DFT results

At the HSE06+D3(BJ) level, SeS₂ in No. 205 (remark: doubtful: it includes the strain energy of another functional's geometry) shows a ΔE relative to R3̄m of 229.7 meV atom⁻¹.

At the PBEsol level, NiV₆Si in No. 200 shows an atomic volume of 12.4 Å³/atom.

At the HSEsol level, AgSnTlS3 in Cmcm (+1.6% biaxial strain in the (001) plane) shows a computed direct band gap of 1.012 eV and a median energy of optical transitions of 4.082 eV.

According to MACE-MPA-0+D3(BJ) (machine-learned potential), BiCaSe₂Br in No. 12 (biaxially strained by -0.75% in the (001) plane) has an atomic volume of 29.0 Å³/atom.

At the LDA level, orthorhombic PbO (remark: doubtful) shows a directional harmonic mean hole mass ⟨1/m_h*⟩⁻¹ of 2.448 m_e.

According to GW (G₀W₀@HSE06), C₂Cl₃N in No. 36 (at a pressure of 3 GPa) has a computed direct band gap of 8.089 eV.

At the SevenNet-l3i5 (machine-learned potential) level, Bi₂ZnHf₆ in No. 189 shows a formation energy of -0.16 eV/atom.

According to PBEsol+SOC, LaMg₂Ca in No. 225 has a computed VBM–CBM gap of 0.00 eV.